DFT results

According to SCAN, cubic BAs (110) [F4̄3m] (21.9 Å slab) has an electron affinity of 4.8 eV.
According to PBE0@PBE, the (100) surface of GeSiO4 [P-421m] (8.6 Å film) has an electron affinity of 4.6 eV.
According to HSEsol, an isolated sheet of GeSb₂Se₂Te₂ [R3m] (1L) (remark: doubtful) has an electron affinity of 4.1 eV.
According to HSE06, a neutral vacant S site in a sheet of ordered AlSe₀.₅S₀.₅ (36-site supercell) has an electron affinity of 4.1 eV.
When Nb2O5 (phase not stated) is measured, the electron affinity is 4.25 eV (from conduction band minimum versus vacuum). According to PBEsol, Nb₂O₅ (010) [Pmmn] (19.5 Å slab) has an electron affinity of 4.7 eV.
According to HSE06@PBE, monoclinic Ga₂S₃ (010) [Cc] (9.8 Å slab) has an electron affinity of 4.1 eV.
At the r2SCAN+rVV10 level, an isolated sheet of ZnSn₅O₆ [Pmm2] (N = 2 layers) (remark: doubtful) shows an electron affinity of 3.0 eV.
According to PBEsol, an isolated sheet of Zn₂MnMgCl₈ has an electron affinity of 4.4 eV.
According to HSE06@PBE, an isolated sheet of SnF₄ [I4/mmm] (N = 2 layers) has an electron affinity of 6.6 eV.
According to r2SCAN+rVV10, SnHfO₄ (100) [C2/m] (10.5 Å slab) has an electron affinity of 4.2 eV.
At the PBE level, a sheet of Mo2S2SeTe [Pm] (1 layer) (remark: doubtful) shows an electron affinity of 3.4 eV.
At the PBEsol level, scheelite-type ReAgO₄ (001) (11.6 Å slab) shows an electron affinity of 5.3 eV.